* C₁₆H₂₀Te₂ in P1̄, #2: rVV10 compression modulus 13 GPa
* Pt₂Ga₅ in R3̄m, #166: PET-OMAD-S (machine-learned potential) compression modulus 95 GPa
* K₂TlInSb₂ in Cm, #8: r²SCAN compression modulus 20 GPa
* Ca₂NiGa₃Al₄ in P4̄m2, #115: PET-OMat-S (machine-learned potential) (remark: doubtful: the cell is unstable against strain in DFT) compression modulus 62 GPa
* SmCsSe₂ in R3̄m, #166: PBEsol compression modulus 33 GPa
* Zr3SiO8 in I-42m: PBEsol compression modulus 225 GPa
* Ag₂Al₂S₃Te in C2, #5: PBEsol compression modulus 64 GPa
* Li₂BaGeS₃Se in Cm, #8: PET-OMat-S (machine-learned potential) compression modulus 37 GPa
* Y2ZrC3 in P-3m1: MACE-MPA-0 (machine-learned potential) compression modulus 137 GPa
* Sc2Fe2Al in Immm: PBEsol compression modulus 117 GPa
* lead telluride in Fm3̄m, #225, on the lattice of InTe: MACE-MPA-0 (machine-learned potential) compression modulus 71 GPa; vs measured: unstrained PbTe (Fm-3m): bulk modulus = 41.1 GPa (303 K)
* MnRhCoGe in F-43m: LDA compression modulus 237 GPa
* SrMnSO₆ in P312, #149: HSE06 compression modulus 133 GPa
* Cr3Fe7Ni2Pd2 in P4mm: SevenNet-0 (machine-learned potential) compression modulus 165 GPa
* LiVRuSi in F4̄3m, #216: PET-OMat-S (machine-learned potential) compression modulus 170 GPa
* copper aluminum ditelluride in P4₂/m, #84: PBEsol compression modulus 11 GPa